GGA-PBEsol predicts that rhombohedral B$_2$HfPbSe$_6$ [R$\bar{3}$] (remark: doubtful) has an average electronic part of the relative permittivity of 11.10 and a static refractive index n(0) averaged over directions of 3.331.
SevenNet-l3i5 (machine-learned potential) predicts that TiCu5 [Cmmm] has a formation energy of -0.02 eV per atom.
rVV10 gives Hf2SnPtTe8 [P3m1] a frequency of the lowest Γ-point optical mode (negative values denote imaginary frequencies) of 13.29 1/cm.
r²SCAN gives cubic Al$_2$PtRu [Fm$\bar{3}$m] a formation energy of -0.99 eV per atom.
r²SCAN+D4 gives rhombohedral BiBr$_6$CsLi$_2$ [R$\bar{3}$] a V/N of 36.7 A^3/atom.
r²SCAN gives LuWO4 [P2/c] (at 15 GPa) a V/N of 10.9 A^3/atom.
GGA-PBEsol predicts that rhombohedral AlN$_5$Sb$_4$ [R3m] has a V/N of 18.0 A^3/atom.
B3LYP gives tetragonal BiGa$_2$Nb$_4$Rh$_4$Sb [I$\bar{4}$] a calculated minimum direct band gap of 1.312 eV.